Computed values

Within r2SCAN, LaCu₂SnN [Cmcm, No. 63] is found to have a states at the Fermi level per eV per atom of its element (La 5d) of 0.14, a states at the Fermi level per eV per atom of its element (La 4f) of 0.052, a states at the Fermi level per eV per atom of its element (Cu 3d) of 0.13, a states at the Fermi level per eV per atom of its element (Sn 5s) of 0.051, a states at the Fermi level per eV per atom of its element (Sn 5p) of 0.52 and a states at the Fermi level per eV per atom of its element (N 2p) of 0.16. Within r2SCAN, Ca₄Ni [Ibam, No. 72] is found to have a resistivity times mean free path along worst axis of 28.3 ×10⁻¹⁶ Ω m² and a spin polarisation of current of 5 %. NiPd₂Sb₂ [Ibam, No. 72] was studied in r2SCAN, where its nearest neighbours (Ni–Sb) equals 2.52 Å and its nearest neighbours (Pd–Sb) equals 2.68 Å. ScRhPt6 [P4/mmm] was studied in r2SCAN, where its volume equals 15.4 Å³ per atom. Within HSE06, La₄CoMn₃O₁₂ [P1̄, No. 2] is found to have a calculated band gap of 1.07 eV. La₂ScRh₄As₃ [P4̄m2, No. 115] was studied in r2SCAN, where its wavelength (dip in reflectance) equals 530 nm and its reflectance (dip in reflectance) equals 43 %. Within r2SCAN, NbV₃Mn₄ [Pmmm, No. 47] is found to have a wavelength (dip in reflectance) of 530 nm and a reflectance (dip in reflectance) of 47 %. Within r2SCAN, Sc3MgRh4 [R-3m] is found to have a states at the Fermi level per eV per atom of its element (Sc 3d) of 0.35 and a states at the Fermi level per eV per atom of its element (Rh 4d) of 0.12. Within r2SCAN+U, titanium metaphosphate [Cc, No. 9] is found to have a mean electron effective mass of 14.00 electron masses. Within r2SCAN shifted to the HSE06 gap, RaSr₄Ti₅O₁₅ [P4/mmm, No. 123] is found to have a refractive index at long wavelengths of 2.25, an electronic permittivity of 5.08, a refractive index at 589 nm of 2.35, a birefringence at long wavelengths of 0.003, a birefringence at 589 nm of 0.004 and a Abbe number of 17. Within r2SCAN, Mg₄Ir₂GaSi [P6̄m2, No. 187] is found to have a formation energy of -0.56 eV per atom. Within r2SCAN, Y₅Ni₂In₄ [Pbam, No. 55] is found to have an elastic constant (C44) of 44.1 GPa, an elastic constant (C55) of 53.5 GPa and an elastic constant (C66) of 43.2 GPa. Cu₂ZnO₄ [P1̄, No. 2] was studied in r2SCAN, where its distance to the next valence band equals 0.05 eV. Sr2CaMg5 [I4/mmm] was studied in r2SCAN, where its absorption of a small sphere in water (400 to 700 nm) equals 28 μm²/μm³ and its absorption of a small sphere in water (700 to 1350 nm) equals 5.4 μm²/μm³. Within r2SCAN, La2CrN3 [Immm] is found to have an electrons per atom (filled shells, N 2p) of 4.0 and a band centre from the Fermi level (filled shells, N 2p) of -2.36 eV. NH₄HPO₃F [P1̄, No. 2] was studied in HSE06, where its calculated least direct gap equals 7.61 eV and its calculated band gap with spin-orbit coupling equals 7.52 eV. Within r2SCAN, Ti2Pd3Pt [Cmmm] is found to have an electrons per atom (filled shells, Ti 3d) of 2.7, a band centre from the Fermi level (filled shells, Ti 3d) of -2.40 eV, an electrons per atom (filled shells, Pd 4d) of 9.2, a band centre from the Fermi level (filled shells, Pd 4d) of -3.72 eV, an electrons per atom (filled shells, Pt 5d) of 9.0 and a band centre from the Fermi level (filled shells, Pt 5d) of -3.89 eV. Within r2SCAN, the Mössbauer signal from 151Eu nuclei in EuNpP₂ [R3̄m, No. 166] is found to have an isomer shift against EuF3 (Eu) of -6.6 mm/s, a quadrupole coupling (Eu) of -2.63 mm/s, a field gradient Vzz (Eu) of -2.10 ×10²¹ V/m² and a field gradient's asymmetry (Eu) of 0.00. Within r2SCAN+rVV10, Ba₅Ge₂Te₂ [Cmce, No. 64] is found to have an electrons per atom (filled shells, Te 5s) of 1.9, a band centre from the valence band top (filled shells, Te 5s) of -11.35 eV, an electrons per atom (filled shells, Te 5p) of 5.4 and a band centre from the valence band top (filled shells, Te 5p) of -3.12 eV. AcUZrS₆ [P3̄1c, No. 163] was studied in r2SCAN+rVV10, where its field gradient Vzz (Ac) equals 1.21 ×10²¹ V/m², its field gradient's asymmetry (Ac) equals 0.02, its field gradient Vzz (Zr) equals -1.84 ×10²¹ V/m², its field gradient's asymmetry (Zr) equals 0.00, its quadrupole coupling size (Zr) equals 7.81 MHz and its highest NQR line (Zr) equals 2.34 MHz. La5Ga2Ge5 [C2/m] was studied in r2SCAN, where its field gradient Vzz (Ga) equals -3.07 ×10²¹ V/m², its field gradient's asymmetry (Ga) equals 0.37, its quadrupole coupling size (Ga) equals 12.7 MHz and its highest NQR line (Ga) equals 6.49 MHz. La₆CoRh₂Pd [R3, No. 146] was studied in r2SCAN, where its states at the Fermi level equals 0.76 per eV per atom. Within r2SCAN, CsYBeF6 [P21/m] is found to have a mean electron effective mass of 1.10 electron masses. Within r2SCAN, SrAu₂S₄ [I4₁/a, No. 88] is found to have an energy above hull of 0.0 meV/atom, a cohesive energy of 3.71 eV/atom, a density of 6.37 g/cm³ and a formation energy with spin-orbit coupling of -0.802 eV/atom. Within HSE06, samarium triformate [R3m, No. 160] (remark: 4f levels left out) is found to have a calculated least direct gap of 5.97 eV. Within r2SCAN, RaNb5O8 [P4/m] is found to have a mean Bader charge (Ra) of 1.67 e, a mean Bader charge (Nb) of 1.74 e and a mean Bader charge (O) of -1.30 e. Within r2SCAN+rVV10, MgAu2F8 [C2/m] is found to have an electron mass (along b) of 0.65 m_e, an electron mass (at 2° from a) of 1.5 m_e and an electron mass (at 2° from the normal to the ab plane) of 27 m_e. HfZr₄O [C2/c, No. 15] was studied in r2SCAN, where its absorption of a small sphere in water (400 to 700 nm) equals 13 μm²/μm³ and its absorption of a small sphere in water (700 to 1350 nm) equals 4.5 μm²/μm³. Ba₈Ag₃Au [R3̄m, No. 166] was studied in r2SCAN+rVV10 (remark: metallic, and in good metals electrons carry most of the heat), where its bulk over shear modulus equals 2.15, its longitudinal sound speed equals 2.08 km/s, its transverse sound speed equals 1.11 km/s, its mean sound speed equals 1.24 km/s, its Debye temperature equals 101 K and its minimum lattice thermal conductivity equals 0.18 W/(m K). MnNi₂Zn [Fm3̄m, No. 225] was studied in r2SCAN+SOC, where its spin magnetisation equals 1.23 T. Ca3Pt4Sn4 [I-43m] was studied in r2SCAN, where its permittivity at 633 nm (ε1) equals 0.63 and its permittivity at 633 nm (ε2) equals 19. Within r2SCAN, SrCl₂F₈ [I422, No. 97] is found to have a mean Bader charge (Sr) of 1.77 e, a mean Bader charge (Cl) of 1.25 e and a mean Bader charge (F) of -0.53 e.